Calculated properties

DFT-r2SCAN run on monoclinic CuCdAlTe3 in No. 8, Pb-on-Cu substitution, 1 in 6 finished: unit cell dimension a = 14.59 angstrom, cell length b = 4.505 angstrom, cell length c = 6.253 angstrom, average bond length at the dopant site (4 nearest neighbors) = 3.083 angstrom, ΔV_atom/V_atom = 4.161 %
SCAN+rVV10 run on monoclinic Hf2Zr3BN4 in No. 12 finished: electronic density of states near the Fermi level (within about 0.4 eV) = 0.253 states/eV per atom
DFT-PBEsol run on Ti2CuSn in P4/mmm, neutral Sn-on-Ti antisite, 32-atom cell finished: electronic density of states near the Fermi level (within about 0.4 eV) = 0.900 states/eV per atom
DFT-PBEsol run on Sc5Ni2Sn in Fmmm, neutral Sc vacancy (3-fold site), 32-atom cell, from the pure elements finished: formation enthalpy = 2.18 eV